r2SCAN+rVV10 gives KLaGeS₄ (P2₁) a conduction-band density-of-states effective mass of 1.9 m_e, an effective density of states in the conduction band at 300 K of 6.8e+19 cm^-3, a spacing of the two lowest CBs of 0.28 eV, a mh* of 0.80 m_e, a hole DOS effective mass of 2.1 m_e and a valence-band effective DOS at 300 K of 7.8e+19 cm^-3.
r²SCAN predicts that Ag3BiS3 (R3c) has a conduction-band density-of-states effective mass of 1.3 m_e, an effective density of states in the conduction band at 300 K of 3.5e+19 cm^-3, a spacing of the two lowest CBs of 0.32 eV, a mh* of 0.52 m_e, a hole DOS effective mass of 0.52 m_e and a valence-band effective DOS at 300 K of 9.5e+18 cm^-3.